We ran r²SCAN on Mg4TiNb3N8 [R-3m] and found that its atomic volume is 10.3 A^3/atom. We ran r²SCAN on HfZrTiZn [P4mm] and found that its hyperbolic window width is 0.00 eV and its absorptive part ε2 of the interband dielectric function averaged from 800 to 2500 nm is 39. When C18H16Ge [C2/c] is calculated with HSE06, the calculated energy gap is 4.43 eV. We ran r2SCAN+rVV10 shifted to the HSE06 gap on Na3Ca2PaTe6 [C2/m, monoclinic] and found that its RI (λ = 589 nm, ⊥ ab plane) is 2.70, its b-axis refractive index at 589 nm is 2.82 and its refractive index along the a axis at 589 nm is 2.83.